Computed values

transition-state theory on HSE06-D3(BJ)//r2SCAN+rVV10 with a CCSD(T) cluster correction run on α-cristobalite SiO2(101) with a single-silanol surface concentration of 4.9 × 10¹⁴ cm⁻², reaction O-AlMe2* + H2 → O-AlHMe* + CH4 (co-reactant's ligand exchange; following O-H* + AlMe3 → O-AlMe2* + CH4; the grafted Al is bonded to one O and one OH of the surface), simulation cell of area 1.63 nm² (remark: r2SCAN+rVV10 missed its lab check on barriers) finished: log10 of the gas-surface reaction rate per available site (s⁻¹) at a reactant partial pressure of 1 Torr and 100 °C = -21.6, log10 of the gas-surface reaction rate per available site (s⁻¹) at a reactant partial pressure of 1 Torr and 200 °C = -16.0, log10 of the gas-surface reaction rate per available site (s⁻¹) at a reactant partial pressure of 1 Torr and 300 °C = -12.3, log10 of the gas-surface reaction rate per available site (s⁻¹) at a reactant partial pressure of 1 Torr and 400 °C = -9.8
transition-state theory on r2SCAN+rVV10 run on H-covered Si(111), reaction CH3(g) + H* → CH4(g) (abstraction by a radical) at a surface Si atom, 1.15 nm² cell (remark: this method missed its lab check on barriers) finished: log10 of the rate in s⁻¹ per unoccupied site for gas-phase reactant at 1 Torr crossing the barrier at 400 °C = 3.9, log10 of the rate in s⁻¹ per unoccupied site for gas-phase reactant at 1 Torr crossing the barrier at 600 °C = 4.0, log10 of the rate in s⁻¹ per unoccupied site for gas-phase reactant at 1 Torr crossing the barrier at 800 °C = 4.2, log10 of the rate in s⁻¹ per unoccupied site for gas-phase reactant at 1 Torr crossing the barrier at 1000 °C = 4.3